MnFe₃In₄O₁₂ in No. 11; r2SCAN+U+rVV10; compression modulus: 190 GPa
Ti₂Ta₄VCr₁₁ in No. 164; DFT-r2SCAN; compression modulus: 240 GPa
ScVGe in No. 189; DFT-PBEsol; compression modulus: 117 GPa
LiZn₂ScS₄ in No. 156; r2SCAN+rVV10; compression modulus: 68 GPa
NiO in No. 194; DFT-r2SCAN; compression modulus: 217 GPa; vs experiment: NiO (Fm-3m): bulk modulus = 189 GPa
Zr2Nb2Mn3 in P6/mmm; DFT-r2SCAN; compression modulus: 114 GPa
Mn₃RuIr₂Si₃ in No. 38; DFT-r2SCAN; compression modulus: 192 GPa
BaC2O4·H2O in C2/m; r2SCAN+rVV10; compression modulus: 49 GPa